Simulation summary

At the level of a mean-field microkinetic model on RPBE//rev-vdW-DF2 (worse than guessing on published processes), TiI4/SiH3N(CH3)2 thermal ALD of TiSi2 on Si/Ti-terminated C54-TiSi2(131) (a < b < c axes) (doses: 10 Pa for 2 s then 100 Pa for 10 s, with 5 s purges) (remark: this model missed its lab check; saturation is unsure, as dense layers rebuild the surface) shows a minimum temperature of the ALD window, scanned from 50 to 400 °C of 250 °C.